Relaxed structures from a DFT study of interstitial O near the interface of amorphous ZrO2 on amorphous Al2O3

They can include metastable forms and reference structures, such as a clean host or a free molecule. Learned potentials proposed many of the starting structures, and made any amorphous part.

A periodic cell (Al52O159Zr40, charge +1, net moment 1 μB), relaxed in r2SCAN:
251
Lattice="11 0 0 0 11 0 0 0 23.5601" pbc="T T T"
O 0.702 4.505 0.098
Zr 0.014 6.534 0.173
Zr 1.113 9.466 0.301
Zr 4.602 2.232 0.426
O 2.312 0.139 0.5
O 9.591 3.081 0.502
O 3.834 5.354 0.494
O 6.959 7.178 0.526
Zr 8.09 1.784 0.792
O 9.883 8.162 0.993
Zr 7.927 8.861 1.018
Zr 4.412 9.991 1.033
O 1.368 7.627 1.44
O 4.309 7.722 1.439
O 8.506 10.908 1.379
O 0.825 1.908 1.62
O 7.436 4.928 1.576
O 6.222 9.768 1.768
Zr 5.387 5.729 1.906
O 4.3 1.016 1.99
O 4.982 3.622 2.041
Zr 10.967 3.763 2.133
O 10.182 5.742 2.08
O 0.574 9.943 2.246
O 6.926 1.598 2.569
Zr 2.01 0.581 2.739
O 3.179 9.802 2.664
Zr 10.63 8.154 2.917
O 1.642 4.268 2.981
O 8.47 8.944 3.084
Zr 2.965 7.848 3.243
Zr 8.334 5.322 3.364
O 3.938 6.068 3.385
O 6.674 6.662 3.37
Zr 7.405 10.757 3.382
Zr 5.17 2.321 3.603
O 9.517 3.562 3.61
O 1.195 7.012 3.926
O 3.248 1.605 4.087
O 9.016 0.678 4.245
O 6.968 3.916 4.207
O 9.435 6.955 4.322
O 0.969 0.697 4.479
Zr 2.679 4.825 4.541
O 6.084 9.58 4.462
O 4.436 3.845 4.754
O 10.973 9.021 4.82
Zr 7.489 7.926 4.869
Zr 8.342 2.484 5.05
O 3.435 8.331 5.131
O 6.463 1.477 5.181
Zr 10.382 10.8 5.542
O 1.698 3.332 5.61
O 7.565 5.978 5.729
Zr 0.132 7.116 5.747
O 8.544 9.534 5.724
Zr 2.346 1.38 5.964
Zr 5.896 4.712 5.99
O 1.732 5.834 6.096
Zr 4.794 9.42 6.129
O 4.184 0.398 6.244
O 10.038 1.923 6.302
O 10.251 5.388 6.447
O 4.281 5.889 6.565
O 6.463 8.255 6.62
O 7.71 3.509 6.711
O 1.347 10.832 6.814
O 4.874 3.248 7.23
Zr 0.736 4.103 7.245
Zr 5.784 1.361 7.437
O 1.026 8.005 7.353
Zr 8.511 5.314 7.595
Zr 2.913 6.861 7.639
O 9.979 10.393 7.598
O 7.81 0.748 7.655
Zr 7.87 9.499 7.652
O 1.684 2.347 7.919
O 8.934 7.51 7.908
O 3.73 8.727 7.947
O 5.855 10.289 7.906
O 6.457 5.307 8.058
Zr 9.551 1.55 8.27
O 9.963 3.704 8.376
Zr 0.794 9.763 8.412
O 1.634 5.396 8.521
O 4.019 0.935 8.828
Zr 5.121 4.256 9.002
O 6.167 2.432 9.221
O 0.077 0.719 9.517
O 3.991 6.099 9.508
Zr 4.384 9.992 9.523
O 8.642 5.579 9.64
O 8.532 9.485 9.643
Zr 2.224 1.531 9.725
O 2.229 10.375 9.809
O 3.152 3.549 9.961
Zr 9.404 7.49 9.969
O 1.959 7.59 10.046
O 5.92 8.499 10.138
O 0.096 8.68 10.113
O 8.985 2.14 10.168
O 0.671 3.782 10.498
Zr 9.614 4.03 10.637
Zr 1.897 5.468 10.559
O 5.903 10.975 10.637
O 5.647 4.107 11.028
Zr 5.618 1.89 11.1
O 10.721 6.13 11.107
Zr 4.724 7.191 11.106
O 3.724 8.985 11.341
Zr 7.351 9.707 11.257
O 3.742 1.377 11.386
O 2.989 3.87 11.395
Zr 10.229 0.929 11.508
O 1.361 1.466 11.698
O 8.463 7.889 11.671
Zr 1.597 8.988 11.665
O 8.227 0.422 11.993
O 3.139 6.374 12.119
Al 1.112 3.244 12.222
O 8.303 4.421 12.211
O 6.279 6.511 12.248
O 10.342 2.791 12.316
Al 6.586 4.751 12.321
O 0 10.161 12.295
Al 2.781 1.218 12.899
O 6.452 2.181 12.939
Al 10.799 6.312 12.895
O 0.909 4.887 13.085
O 1.057 7.575 13.106
Al 7.59 7.37 13.184
O 6.947 9.118 13.209
O 2.149 10.487 13.4
Al 8.114 1.381 13.553
O 2.229 2.837 13.607
O 9.15 6.318 13.708
O 4.282 0.654 13.824
O 9.838 0.773 13.848
Al 2.707 6.694 13.828
O 6.64 4.625 14.087
Al 0.336 10.706 14.085
Al 8.438 4.569 14.182
O 3.536 8.256 14.198
Al 5.621 1.585 14.412
O 8.653 2.837 14.482
Al 3.61 10.058 14.471
O 4.38 5.896 14.59
O 7.022 0.515 14.734
Al 1.566 4.103 14.808
O 6.786 7.312 14.925
Al 6.855 9.747 14.866
O 0.853 1.195 15.11
Al 10.254 2.156 15.062
Al 4.913 7.557 15.183
Al 5.385 4.65 15.308
O 1.952 5.863 15.258
O 10.836 3.91 15.392
O 10.816 9.653 15.395
O 5.198 9.518 15.472
O 5.191 2.842 15.583
O 8.23 9.202 15.829
O 8.434 5.229 15.976
O 3.081 10.845 15.971
Al 8.207 7.334 16.1
Al 2.185 1.371 16.233
O 2.364 3.227 16.186
O 9.979 7.102 16.389
O 9.644 1.256 16.482
Al 9.332 10.45 16.538
Al 10.244 5.21 16.603
Al 0.055 8.474 16.687
O 4.316 7.343 16.838
Al 2.251 6.267 17.001
O 5.835 4.916 17.057
Al 4.338 10.329 17.202
Al 5.489 2.421 17.349
O 1.623 7.938 17.344
O 5.311 0.741 17.508
O 7.232 2.872 17.538
Al 7.627 4.681 17.503
O 0.702 5.526 17.553
Al 8.512 1.688 17.729
O 7.352 7.162 17.669
O 8.018 0.007 17.782
O 10.343 9.712 17.813
O 2.455 1.564 17.943
Al 2.499 3.408 17.975
Al 5.606 7.624 17.987
O 9.562 4.374 18.093
O 3.162 5.197 18.096
O 5.517 9.343 18.2
O 2.959 10.086 18.402
O 4.369 3.173 18.578
Al 4.873 4.986 18.626
Al 2.115 8.673 18.882
Al 6.866 10.27 18.853
O 1.123 3.565 19.138
Al 0.107 5.072 19.228
O 9.126 2.055 19.312
O 7.597 5.13 19.251
O 5.299 6.587 19.346
Al 2.641 0.524 19.447
Al 8.016 6.974 19.432
Al 10.66 10.383 19.423
O 9.747 6.849 19.641
O 7.665 8.87 19.644
O 0.817 0.641 19.735
Al 8.78 3.832 19.76
O 0.66 8.994 19.848
O 1.093 6.227 20.232
O 3.021 7.918 20.171
O 6.667 0.427 20.257
Al 0.936 2.317 20.374
O 5.305 4.426 20.429
O 2.693 2.014 20.478
Al 3.929 3.219 20.577
Al 10.992 7.562 20.614
O 9.412 10.779 20.576
Al 8.233 1.272 20.692
O 10.212 4.238 20.731
O 3.701 10.652 20.765
O 7.79 3.023 21.023
Al 2.672 6.31 21.017
Al 5.752 6.066 21.118
O 7.27 6.986 21.143
Al 7.218 8.723 21.338
Al 3.943 8.907 21.346
Al 5.244 0.297 21.433
O 2.947 4.537 21.356
O 5.017 2.219 21.59
O 5.634 9.377 21.657
Al 6.339 3.448 21.82
O 4.365 6.942 21.89
O 0.392 2.401 22.082
O 0.08 8.077 22.322
Al 9.462 10.619 22.328
O 8.406 1.011 22.476
Al 10.305 3.851 22.532
O 6.4 5.06 22.53
O 8.33 9.285 22.58
O 2.008 6.395 22.744
O 9.379 5.5 22.932
O 3.135 8.884 23.041
O 0.016 10.945 23.044
Al 2.48 4.542 23.125
O 5.088 0.342 23.223
Al 1.239 1.522 23.447
O 2.729 2.768 23.436
O 6.534 2.712 23.497
Al 7.715 5.682 23.51
Al 3.513 7.078 23.513

A periodic cell (Al52O159Zr40, charge +2), relaxed in HSE06:
251
Lattice="11 0 0 0 11 0 0 0 23.5601" pbc="T T T"
O 0.694 4.5 0.114
Zr 10.995 6.517 0.194
Zr 1.116 9.464 0.283
Zr 4.601 2.22 0.429
O 2.307 0.135 0.509
O 9.585 3.054 0.513
O 3.851 5.36 0.51
O 6.917 7.164 0.519
Zr 8.077 1.776 0.774
O 9.798 8.073 1.03
Zr 7.897 8.829 1.007
Zr 4.39 9.998 1.047
O 1.294 7.657 1.436
O 8.455 10.892 1.364
O 4.279 7.725 1.469
O 0.83 1.898 1.626
O 7.418 4.939 1.573
O 6.195 9.742 1.766
Zr 5.388 5.729 1.918
O 4.306 1.01 1.995
O 4.98 3.615 2.048
Zr 10.955 3.741 2.134
O 10.167 5.673 2.077
O 0.543 9.967 2.212
O 6.937 1.609 2.583
Zr 1.998 0.576 2.734
O 3.152 9.799 2.68
Zr 10.64 8.204 2.903
O 1.621 4.249 2.999
O 8.458 8.957 3.084
Zr 8.353 5.325 3.332
Zr 2.994 7.855 3.285
Zr 7.396 10.745 3.318
O 3.935 6.063 3.397
O 6.7 6.66 3.376
Zr 5.178 2.329 3.6
O 9.505 3.546 3.603
O 1.207 7.071 3.905
O 3.251 1.609 4.083
O 6.988 3.933 4.202
O 8.966 0.646 4.264
O 9.457 6.962 4.306
O 0.969 0.706 4.47
Zr 2.695 4.788 4.514
O 6.126 9.611 4.481
O 4.456 3.844 4.758
O 10.985 9.042 4.807
Zr 7.518 7.929 4.866
Zr 8.335 2.479 5.029
O 6.438 1.551 5.232
O 3.503 8.309 5.17
Zr 10.368 10.81 5.522
O 1.712 3.344 5.644
O 7.584 5.994 5.747
Zr 0.164 7.14 5.718
O 8.601 9.478 5.77
Zr 2.363 1.4 5.933
Zr 5.946 4.681 5.982
O 1.776 5.857 6.042
Zr 4.847 9.452 6.14
O 4.181 0.417 6.295
O 10.014 1.882 6.282
O 10.309 5.43 6.484
O 4.338 5.859 6.593
O 6.498 8.283 6.618
O 7.752 3.535 6.685
O 1.374 10.844 6.775
O 4.916 3.265 7.24
Zr 0.777 4.132 7.271
O 1.051 8.038 7.328
Zr 5.819 1.385 7.455
Zr 2.978 6.881 7.531
Zr 8.54 5.315 7.567
O 10.019 10.406 7.588
O 7.838 0.738 7.699
Zr 7.915 9.484 7.662
O 1.722 2.35 7.935
O 8.93 7.491 7.95
O 3.767 8.729 7.94
O 5.886 10.299 7.904
O 6.493 5.304 8.064
Zr 9.59 1.533 8.257
Zr 0.861 9.827 8.339
O 10.008 3.685 8.352
O 1.661 5.477 8.494
O 4.141 0.997 8.914
Zr 5.14 4.293 8.985
O 6.227 2.496 9.204
O 0.11 0.683 9.513
O 3.931 6.186 9.519
Zr 4.431 10.009 9.501
O 8.674 5.549 9.623
Zr 2.276 1.535 9.73
O 8.642 9.435 9.666
O 2.297 10.423 9.697
O 3.158 3.602 9.983
Zr 9.396 7.41 9.978
O 1.59 7.753 10.106
O 0.336 8.462 10.109
O 5.939 8.504 10.145
O 9.052 2.12 10.158
O 0.693 3.826 10.49
Zr 1.887 5.493 10.524
Zr 9.629 4 10.633
O 5.944 10.966 10.664
Zr 5.613 1.891 11.033
O 5.63 4.119 11.005
O 10.722 6.121 11.126
Zr 4.731 7.224 11.102
Zr 7.402 9.695 11.245
O 3.716 9 11.281
O 3.75 1.422 11.408
O 2.991 3.948 11.379
Zr 10.279 0.934 11.5
O 1.386 1.487 11.681
O 8.463 7.844 11.651
Zr 1.68 8.962 11.899
O 8.298 0.386 11.969
O 3.025 6.522 12.062
Al 1.135 3.274 12.218
O 8.303 4.408 12.175
O 6.266 6.502 12.228
O 10.371 2.804 12.279
Al 6.59 4.74 12.291
O 0.065 10.149 12.286
Al 2.795 1.248 12.915
O 6.463 2.152 12.871
Al 10.786 6.286 12.919
O 0.926 4.898 13.107
Al 7.585 7.345 13.173
O 0.997 7.579 13.204
O 6.993 9.104 13.177
O 2.166 10.499 13.432
Al 8.13 1.372 13.508
O 2.216 2.841 13.615
O 9.135 6.288 13.7
O 4.274 0.675 13.845
O 9.875 0.794 13.81
Al 2.712 6.656 13.845
O 6.632 4.616 14.055
Al 0.33 10.723 14.116
Al 8.424 4.559 14.175
O 3.502 8.265 14.159
Al 5.643 1.597 14.371
O 8.657 2.828 14.44
O 4.378 5.908 14.53
Al 3.641 10.073 14.501
O 7.033 0.51 14.682
Al 1.554 4.084 14.835
Al 6.867 9.743 14.829
O 6.788 7.301 14.9
O 0.846 1.19 15.139
Al 10.243 2.154 15.066
Al 4.91 7.575 15.153
Al 5.381 4.661 15.284
O 1.966 5.836 15.279
O 10.824 3.901 15.403
O 5.208 9.499 15.399
O 10.797 9.657 15.401
O 5.204 2.85 15.547
O 8.216 9.197 15.823
O 8.42 5.214 15.97
O 3.083 10.834 15.995
Al 8.193 7.332 16.094
O 2.359 3.207 16.201
Al 2.179 1.362 16.258
O 9.962 7.1 16.38
O 9.599 1.244 16.459
Al 9.308 10.441 16.549
Al 10.218 5.202 16.613
Al 0.036 8.472 16.693
O 4.333 7.339 16.802
O 5.812 4.908 17.039
Al 2.212 6.255 17.019
Al 5.473 2.438 17.325
Al 4.301 10.36 17.26
O 1.605 7.934 17.357
O 5.296 0.758 17.503
O 7.216 2.874 17.525
Al 7.605 4.681 17.501
O 0.667 5.529 17.567
Al 8.481 1.68 17.721
O 7.342 7.147 17.661
O 10.334 9.717 17.817
O 7.999 10.997 17.784
O 2.439 1.552 17.964
Al 2.494 3.398 17.99
Al 5.599 7.621 17.969
O 9.538 4.371 18.099
O 3.139 5.199 18.099
O 5.499 9.346 18.18
O 2.928 10.084 18.435
O 4.352 3.178 18.56
Al 4.85 4.986 18.616
Al 2.081 8.666 18.905
Al 6.849 10.261 18.855
O 1.112 3.568 19.142
Al 0.084 5.069 19.244
O 9.097 2.039 19.302
O 7.573 5.119 19.25
O 5.285 6.587 19.331
Al 7.995 6.958 19.435
Al 10.64 10.383 19.431
Al 2.609 0.525 19.477
O 7.634 8.854 19.636
O 9.724 6.829 19.666
O 0.791 0.644 19.758
Al 8.759 3.815 19.755
O 0.623 8.984 19.863
O 2.986 7.917 20.196
O 6.645 0.412 20.262
O 1.066 6.218 20.264
Al 0.914 2.33 20.385
O 5.273 4.425 20.422
O 2.673 2.023 20.485
Al 3.905 3.228 20.598
Al 10.964 7.552 20.639
O 9.384 10.764 20.577
Al 8.212 1.258 20.686
O 10.197 4.197 20.734
O 3.676 10.652 20.784
O 7.763 3.003 21.01
Al 2.647 6.31 21.047
Al 5.733 6.059 21.108
O 7.247 6.984 21.142
Al 7.197 8.72 21.331
Al 5.225 0.287 21.439
O 2.931 4.542 21.384
Al 3.927 8.904 21.354
O 4.993 2.221 21.607
O 5.616 9.376 21.65
Al 6.324 3.438 21.814
O 4.351 6.941 21.89
O 0.396 2.397 22.102
Al 9.444 10.608 22.329
O 0.062 8.061 22.352
O 8.401 1.008 22.473
Al 10.298 3.839 22.544
O 6.394 5.047 22.511
O 8.304 9.276 22.586
O 2.004 6.396 22.784
O 9.368 5.481 22.939
O 0.005 10.917 23.038
O 3.136 8.885 23.059
O 5.065 0.333 23.231
Al 2.48 4.546 23.151
Al 1.247 1.527 23.457
O 6.524 2.699 23.499
O 2.737 2.773 23.46
Al 7.697 5.677 23.497
Al 3.523 7.077 23.522

A periodic cell (Al52O159Zr40, charge +2), relaxed in HSE06:
251
Lattice="11 0 0 0 11 0 0 0 23.5601" pbc="T T T"
O 0.707 4.511 0.128
Zr 0 6.53 0.206
Zr 1.126 9.478 0.289
Zr 4.612 2.222 0.423
O 2.316 0.144 0.521
O 9.603 3.06 0.526
O 3.853 5.374 0.514
O 6.927 7.18 0.522
Zr 8.098 1.779 0.781
O 9.807 8.089 1.041
Zr 7.903 8.849 1.031
Zr 4.401 10.002 1.057
O 1.312 7.672 1.441
O 8.477 10.9 1.379
O 4.288 7.743 1.465
O 0.855 1.914 1.646
O 7.431 4.949 1.572
O 6.204 9.766 1.785
Zr 5.399 5.733 1.909
O 4.314 1.016 1.992
O 4.997 3.613 2.03
O 10.181 5.686 2.082
Zr 10.991 3.764 2.155
O 0.557 9.982 2.225
O 6.951 1.61 2.568
O 3.166 9.804 2.694
Zr 2.013 0.58 2.752
Zr 10.646 8.228 2.911
O 1.636 4.276 3.045
O 8.457 8.974 3.101
Zr 8.361 5.329 3.335
Zr 2.987 7.858 3.277
O 3.941 6.074 3.377
O 6.7 6.659 3.373
Zr 7.404 10.767 3.357
Zr 5.193 2.313 3.579
O 9.532 3.561 3.614
O 1.194 7.116 3.911
O 3.281 1.569 4.102
O 7.014 3.923 4.205
O 9.005 0.65 4.278
O 9.451 6.975 4.3
O 0.992 0.703 4.504
O 6.123 9.597 4.489
Zr 2.751 4.813 4.554
O 4.486 3.822 4.715
O 10.973 9.056 4.821
Zr 7.513 7.932 4.864
Zr 8.37 2.491 5.033
O 6.492 1.487 5.176
O 3.49 8.287 5.186
Zr 10.385 10.809 5.544
O 1.8 3.328 5.655
O 7.583 5.994 5.728
Zr 0.12 7.14 5.723
O 8.601 9.469 5.784
Zr 2.386 1.377 5.955
Zr 5.935 4.692 5.957
O 1.7 5.845 6.015
Zr 4.843 9.424 6.143
O 4.225 0.39 6.279
O 10.061 1.936 6.294
O 4.24 5.822 6.421
O 10.249 5.409 6.46
O 6.491 8.273 6.629
O 7.784 3.518 6.691
O 1.429 10.802 6.804
O 4.983 3.188 7.154
Zr 0.725 4.112 7.192
O 1.034 8.031 7.328
Zr 5.855 1.326 7.384
Zr 2.949 6.881 7.465
O 7.873 0.716 7.646
Zr 8.485 5.319 7.574
O 10.046 10.403 7.597
Zr 7.918 9.474 7.674
O 1.558 2.301 7.925
O 3.711 8.745 7.929
O 5.881 10.283 7.949
O 6.42 5.293 7.98
O 8.919 7.476 7.963
Zr 9.613 1.554 8.262
O 10.034 3.731 8.427
O 1.609 5.453 8.434
Zr 0.876 9.829 8.371
O 3.988 0.919 8.898
Zr 5.137 4.135 8.959
O 6.182 2.334 9.184
O 3.932 6.245 9.363
O 0.067 0.668 9.542
Zr 4.358 9.983 9.505
O 3.254 3.638 9.611
O 8.566 5.532 9.638
O 8.627 9.441 9.679
Zr 2.289 1.721 9.753
O 2.222 10.377 9.883
Zr 9.366 7.37 9.996
O 9.027 2.143 10.135
O 1.591 7.667 10.124
O 0.328 8.367 10.092
O 5.963 8.444 10.113
Zr 2.166 5.271 10.34
O 0.916 3.73 10.631
Zr 9.63 4.046 10.64
O 5.791 10.887 10.774
O 5.769 4.016 10.947
Zr 4.781 7.164 11.021
Zr 5.668 1.857 11.091
O 10.606 6.021 11.128
Zr 7.369 9.684 11.246
O 3.715 8.864 11.288
O 3.744 1.711 11.446
Zr 10.229 0.907 11.467
O 8.458 7.872 11.665
O 1.337 1.466 11.756
O 3.792 5.218 11.771
Zr 1.644 9.063 11.766
O 8.229 0.418 11.953
O 2.982 6.351 12.132
O 8.306 4.426 12.183
O 6.29 6.504 12.214
O 10.258 2.786 12.259
Al 6.586 4.738 12.284
O 10.992 10.135 12.283
Al 0.959 3.222 12.376
Al 2.788 1.298 12.911
O 6.473 2.182 12.925
Al 10.784 6.283 12.891
O 1.083 7.544 13.095
O 0.785 4.842 13.228
Al 7.585 7.354 13.183
O 6.987 9.115 13.188
O 2.157 10.506 13.394
Al 8.123 1.397 13.524
O 2.243 2.92 13.586
O 9.13 6.321 13.712
O 4.267 0.689 13.818
O 9.849 0.798 13.824
Al 2.668 6.724 13.956
O 6.62 4.65 14.055
Al 0.318 10.733 14.096
Al 8.414 4.586 14.179
O 3.502 8.285 14.192
Al 5.631 1.602 14.403
O 8.659 2.854 14.463
Al 3.619 10.092 14.483
O 4.341 5.943 14.572
O 7.03 0.521 14.7
Al 6.865 9.755 14.841
Al 1.524 4.112 14.876
O 6.775 7.32 14.914
O 0.852 1.224 15.1
Al 10.224 2.158 15.104
Al 4.914 7.602 15.182
Al 5.367 4.688 15.284
O 1.919 5.867 15.33
O 5.198 9.534 15.414
O 10.813 9.668 15.4
O 5.188 2.882 15.54
O 10.819 3.876 15.492
O 8.219 9.203 15.828
O 8.411 5.237 15.981
O 3.061 10.845 15.978
Al 8.194 7.332 16.101
O 2.364 3.223 16.206
Al 2.171 1.374 16.255
O 9.965 7.11 16.393
O 9.601 1.24 16.484
Al 10.205 5.209 16.643
Al 9.3 10.445 16.559
Al 0.035 8.486 16.699
O 4.35 7.381 16.832
O 5.805 4.917 17.047
Al 2.176 6.263 17.071
Al 4.317 10.361 17.225
Al 5.461 2.469 17.315
O 5.264 0.793 17.426
O 1.602 7.949 17.37
O 7.209 2.882 17.528
Al 7.599 4.689 17.513
O 0.644 5.543 17.61
Al 8.468 1.683 17.734
O 7.351 7.159 17.677
O 7.991 -0.001 17.795
O 10.332 9.726 17.822
O 2.416 1.561 17.962
Al 2.487 3.403 18.004
Al 5.615 7.649 17.995
O 9.516 4.373 18.113
O 3.132 5.214 18.117
O 5.52 9.379 18.192
O 2.945 10.095 18.422
O 4.344 3.192 18.566
Al 4.848 5.004 18.626
Al 2.094 8.686 18.909
Al 6.88 10.246 18.89
O 1.106 3.577 19.159
O 9.095 2.041 19.31
Al 0.073 5.078 19.283
O 7.565 5.124 19.265
O 5.292 6.602 19.346
Al 10.646 10.391 19.438
Al 2.619 0.531 19.47
Al 8.002 6.952 19.453
O 9.732 6.821 19.686
O 7.652 8.843 19.664
O 0.801 0.646 19.77
Al 8.753 3.817 19.765
O 0.629 8.991 19.864
O 2.991 7.925 20.197
O 6.652 0.418 20.268
O 1.069 6.225 20.286
Al 0.925 2.33 20.396
O 5.275 4.434 20.428
O 2.685 2.029 20.479
Al 3.91 3.238 20.603
O 9.39 10.765 20.583
Al 8.218 1.263 20.698
Al 10.972 7.563 20.651
O 10.188 4.202 20.75
O 3.683 10.656 20.78
O 7.76 3.005 21.015
Al 5.735 6.063 21.121
Al 2.654 6.319 21.056
O 7.257 6.976 21.166
Al 5.229 0.29 21.441
O 2.936 4.55 21.39
Al 7.204 8.711 21.36
Al 3.931 8.911 21.358
O 4.996 2.227 21.612
O 5.622 9.377 21.647
Al 6.329 3.442 21.827
O 4.353 6.95 21.896
O 0.411 2.409 22.112
Al 9.455 10.61 22.338
O 0.067 8.079 22.361
O 8.416 1.012 22.479
O 6.391 5.051 22.527
Al 10.308 3.847 22.562
O 8.31 9.284 22.603
O 2.007 6.407 22.789
O 9.379 5.493 22.948
O 0.015 10.931 23.047
O 3.138 8.897 23.059
O 5.071 0.331 23.23
Al 2.488 4.556 23.157
Al 1.258 1.541 23.474
O 6.539 2.694 23.499
O 2.748 2.783 23.463
Al 7.705 5.693 23.497
Al 3.522 7.091 23.528
